Calculated properties

Task: estimate the HSE06-D3(BJ)//r2SCAN+rVV10 result for the reaction Al(NMe2)3* → Al vacancy + Al(NMe2)3(g) at a top Al atom (originally bonded to 2 O and 2 F) on a-Al2O3 with an areal fluorine density of 7.2×10¹⁴ cm⁻² (1.11 nm² cell) (remark: not checked against measurements; a state may be metastable; one patch of a glass that a learned potential made; the surface is metastable, as it has a lower form).
Answer: energy change on desorption of the etch product 3.16 eV

Task: estimate the ωB97M-V//r2SCAN+rVV10 result for the reaction Hf(NH2)3* + F* → Hf vacancy + HfF(NH2)3(g) at a top Hf atom (originally bonded to already come out onto the surface, 6.3 Å from its site, and has 6 F) on F-covered monoclinic HfO2(-111), 18.3 F atoms/nm² (in a rebuilt form of the surface, 1.31 nm² cell) (remark: not checked against measurements; the surface has many rebuilt forms, and lower ones may exist; the surface is metastable, as it has a lower form).
Answer: energy change on desorption of the etch product 4.27 eV

Q: What does RPBE//r2SCAN+rVV10 give for the reaction GaCl3(py)2* + 3 H* (on O) → Ga vacancy holding 3 H + GaCl3(py)2(g) (py = pyridine) at a top Ga atom (originally bonded to 3 O) on adsorbate-free β-Ga2O3(010) (1.37 nm² cell) (remark: not checked against measurements; a state may be metastable; crowded by its periodic images; the surface is metastable, as it has a lower form)?
A: The energy change on desorption of the etch product is -0.29 eV.

Task: estimate the rev-vdW-DF2//r2SCAN+rVV10 result for the reaction Al(NMe3)* + 3 F* → AlF3(NMe3)(g) at the added Al atom (originally bonded to 5 F) on α-AlF3(01-12) decorated with a single added AlF3 unit (1.92 nm² cell) (remark: not checked against measurements; a state may be metastable).
Answer: energy change on desorption of the etch product 2.19 eV